First-principles data

| crystal | system | functional | remark | E_c − ε(1+/1-) [eV] |
|---|---|---|---|---|
| F on O's site in amorphous InGaZnO4 of low density (4.75 g/cm³) | at an O site originally bonded to Ga at 1.82 Å, In at 2.06 Å, In at 2.11 Å | HSE06 | a learned potential made the glass; not checked against measurements; one site in one model; the ion has left its site, so it's more like an interstitial near a neutral vacancy | -0.52 |